Compound & Space group & Case & Method & QTAIM charge of the Gd atom with the defect in the +1 charge state [e] & QTAIM charge of the Gd atom with the defect in the 0 charge state [e] & QTAIM charge of the Gd atom with the defect in the -1 charge state [e] \\
\hline
4H-silicon carbide & P6$_3$mc, No. 186 & Gd at the Si position, Wyckoff 2a site, 4-fold coordinated by C, mean neighbour distance 1.88 Å & r²SCAN & 1.74 & 1.69 & 1.68 \\